1. c-Si, pair made of Te at a substitutional site and Al at a substitutional site, charge 0, spin 1/2, about C3v symmetry, nucleus: Si with 4 Si at 2.36 Å, 4.26 Å from the atom with the most spin, mean of 3 alike: DD-PBE0 on HSE06 geometries (remark: the cell is far too small for this state) integrated spin magnetization in the atom's Voronoi volume 0.003 electrons
2. 4H-SiC in P6$_3$mc, #186, Pt in an interstitial position, 4H polytype, charge +1, spin 1/2, about C1 symmetry, nucleus: C with 4 Si at 1.88 to 1.90 Å, 2.99 Å from the atom with the most spin: r2SCAN on HSE06 geometries integrated spin magnetization in the atom's Voronoi volume 0.036 electrons
3. ferroelectric orthorhombic HfO$_2$, pair made of Ti incorporated on the Hf sublattice and F incorporated on the O sublattice, charge +2, spin 1/2, on the O site with 3 Hf at a mean 2.10 Å, about C1 symmetry, nucleus: Hf with 7 O at 2.11 to 2.22 Å, 2.16 Å from the atom with the most spin: PBEsol on HSE06 geometries (remark: the electron may be partly the host's own) integrated spin magnetization in the atom's Voronoi volume -0.006 electrons
4. ordered Hf$_{0.5}$Zr$_{0.5}$O$_2$ in Pc, #7, pair made of Y incorporated on the Hf sublattice and C incorporated on the O sublattice, polar orthorhombic phase, Hf and Zr in alternate (001) planes, charge 0, spin 1/2, on the O site with 2 Hf and 2 Zr at a mean 2.19 Å, about C1 symmetry, nucleus: Y with 7 O at 2.16 to 3.02 Å and 1 C at 2.61 Å, part of the defect, 2.61 Å from the atom with the most spin: DD-PBE0 on HSE06 geometries (remark: this charge is never the stable one) integrated spin magnetization in the atom's Voronoi volume 0.027 electrons